Dy-Ni-Sn compound DyNiSn (P-62m) by DFT (r2SCAN) -> B_0 104 GPa
C2H4N4O2S2 (P21/c) by hybrid DFT (HSE06) -> calculated electronic band gap 4.25 eV
Cs2NpI2Br4 (I4/mmm) by r2SCAN+rVV10 -> ΔH_f -1.79 eV atom⁻¹
Ce2NpHfN4 (P2/m) by DFT (r2SCAN) -> magnitude of the Np spin magnetic moment with spin-orbit coupling 2.41 μB